- zirconium tritelluride (space group No. 11): r²SCAN+rVV10 bulk elastic modulus 33 GPa